{"compound": "ScAl₃GeO₈", "space_group": "Cm", "method": "DFT-LDA", "remark": "doubtful: it includes the strain energy of another functional's geometry", "energy relative to the composition-weighted average of Al₄GeO₈ and Sc₄GeO₈ in their C2/m forms [meV per atom]": 18.82}